First-principles data

NaTlO2 [R-3m], temperature: 600, bands: hse06, doping: 21 / Boltzmann transport with scattering in proportion to the density of states (r2SCAN's bands fitted to HSE06's, with spin-orbit coupling) / p-type Seebeck coefficient S (p = 10²¹ cm⁻³, T = 600 K, τ⁻¹ ∝ DOS) 144 μV K⁻¹
Cs2MgCdBr6 [Fm-3m, #225], temperature: 600, bands: hse06, doping: 21 / Boltzmann transport with scattering in proportion to the density of states (r2SCAN's bands fitted to HSE06's, with spin-orbit coupling) / p-type Seebeck coefficient S (p = 10²¹ cm⁻³, T = 600 K, τ⁻¹ ∝ DOS) 73 μV K⁻¹
Na3As [Fm-3m], temperature: 600, bands: hse06, doping: 21 / Boltzmann transport with scattering in proportion to the density of states (r2SCAN's bands fitted to HSE06's, with spin-orbit coupling) / p-type Seebeck coefficient S (p = 10²¹ cm⁻³, T = 600 K, τ⁻¹ ∝ DOS) 91 μV K⁻¹
ZnInAlGeN4 [I-4, #82], temperature: 600, bands: hse06, doping: 21 / Boltzmann transport with scattering in proportion to the density of states (r2SCAN's bands fitted to HSE06's, with spin-orbit coupling) / p-type Seebeck coefficient S (p = 10²¹ cm⁻³, T = 600 K, τ⁻¹ ∝ DOS) 71 μV K⁻¹